formula  system  theory  remark  ¹⁷O NMR quadrupolar coupling parameter C_Q [MHz]
amorphous phase of InGaZnO4 (270 K/ps quench)  O atom (bonded to 2 In and 1 Zn; 2.80 Å from the defect) at an O vacancy (charge +2; the missing O was bonded to 3 In; nearest metals In at 2.3 Å, In at 2.5 Å, In at 2.7 Å, In at 3.2 Å and Ga at 3.5 Å)  HSE06 on r²SCAN geometries  such values missed their lab check; a learned potential made the glass  3.33
amorphous In-Ga-Zn oxide (In:Ga:Zn = 1:3:2)  O atom (bonded to 1 In, 1 Ga and 1 Zn; 2.70 Å from the defect) at interstitial H (charge -1; as H on metal; nearest metals Zn at 1.7 Å, Zn at 1.7 Å, Zn at 2.4 Å, Zn at 3.1 Å and In at 3.1 Å)  LAK on r²SCAN geometries  such values missed their lab check; a learned potential made the glass; usually not the lowest form at this charge  4.04